First-principles data

the reaction Ru(C2H5)Cp(CO)2* → RuCp(CO)2* + C2H5* on Ru(0001) was studied in rev-vdW-DF2, where its TS Ru···C distance (bond cleavage) equals 2.49 Å, its ν‡ (magnitude of the imaginary frequency, fixed slab) equals 304 cm⁻¹, its net atomic Bader charges summed over the adsorbate in the transition state equals -0.93 e and its zero-point energy correction to the forward activation energy equals -0.12 eV.